Simulation summary

* bare TiN(100) slab, reaction Ru(EtCp)2 → C14H17Ru* + H* (by C-H scission, on the surface's metal atoms; Ru(EtCp)2 = bis(ethylcyclopentadienyl)ruthenium) at a full inhibitor layer of acetylacetone (enol) (bound by Hacac → C5H7O2* + ½ H2; 3.4 per nm²), less one molecule per cell,, 1.78 nm² cell: optB88-vdW//r2SCAN+rVV10 (remark: not checked against measurements; its electronic state is in doubt) transition-state energy (relative to the separated reactants) 1.23 eV, activation barrier (from the adsorbed state) 2.01 eV, shift of the transition-state energy by the inhibitor (inhibited less uninhibited surface, each at its best site) 1.02 eV
* monoclinic Ga2O3, interstitial N (N(i)), net spin 1 μB at charge +4 and 0 μB at charge +3: HSE06 (remark: the same atoms are lower as another defect) mass-weighted displacement ΔQ between the charge states (+4/+3) 2.83 amu^½ Å, largest displacement of an atom between the charge states (+4/+3) 0.21 Å
* CH4 adsorbate on NH2/NH-terminated β-Si3N4(0001) (6.0 NH2 nm⁻², 6.0 NH nm⁻²), coverage 0.67 per nm², intact: HSE06-D3//r2SCAN+rVV10 (remark: not checked against measurements) adsorption energy (negative if bound) -0.16 eV
* single N-for-O substitution in an amorphous oxide with cation composition In:Ga:Zn = 1:3:2, at an O site originally bonded to Ga at 1.84 Å, Zn at 1.98 Å, Ga at 2.01 Å, Zn at 2.16 Å: HSE06 (relaxed in HSE06) (remark: a learned potential made the glass; not checked against measurements, and a related check on crystals missed; one site in one model) transition level below conduction band (+1/0) 0.69 eV, transition level below conduction band (0/-1) 1.47 eV, transition level above valence band (+1/-1) 1.88 eV, transition level above valence band (+1/0) 2.27 eV, transition level above valence band (0/-1) 1.49 eV
* Al8Mo3 [C2/m], 0.2 at.% excess Mo, cell with β = 101°: r2SCAN + transition-state theory with r2SCAN vibrations (remark: this method missed its lab check on diffusion in compounds; a lower path may exist) Arrhenius activation energy at 300 °C of the net-transport (not tracer) diffusivity of Mo (along a) 2.88 eV, log10 of the net-transport (not tracer) diffusivity of Mo in cm²/s at 100 °C (along a) -42.1, log10 of the net-transport (not tracer) diffusivity of Mo in cm²/s at 300 °C (along a) -28.6, log10 of the net-transport (not tracer) diffusivity of Mo in cm²/s at 400 °C (along a) -24.8, prefactor of the net-transport (not tracer) diffusivity of Mo (along a) 0.0006 cm²/s, activation volume of the net-transport (not tracer) diffusivity of Mo (along a) 0.80 atomic volumes
* the C11b WSi2(110) / 4 atomic planes of rock-salt TiN(001) / C11b WSi2(110) junction, listed from the bottom up, matched at 6:12:6 surface cells, strained by up to 2.3%, each crystal's close-packed rows turned from the last one's by 3° then 3°: PBEsol + spin-orbit coupling + Landauer transport (remark: the same calculation in r2SCAN missed its lab check on sharp joins of pure metals; an idealized interface; sensitive to the cell, as the crystal has few channels) specific resistance 12.8 fΩ m², mean electron reflection probability 62.3 %, Landauer conductance per area 0.04860 ×10¹⁵ S/m²
* Na–In pair (neutral atoms, isolated), lowest electronic state found, relative to the separate atoms: scalar-relativistic r2SCAN (remark: not checked against measurements) interaction energy (1.8 Å apart) 4.283 eV, interaction energy (2 Å apart) 2.106 eV, interaction energy (2.2 Å apart) 0.786 eV, interaction energy (2.4 Å apart) 0.040 eV, interaction energy (2.6 Å apart) -0.364 eV
* Pca2₁ Hf0.5Zr0.5O2 with 6.25% Ga on cation sites, compensated by vacancies on 1.56% of O sites, stress-free, one quasi-random Hf15Zr15Ga2O63 cell, lowest unconstrained path found for polarization reversal in 32 formula units: HSE06 on r2SCAN+rVV10 geometries (remark: not checked against measurements) switching barrier 26.6 meV per formula unit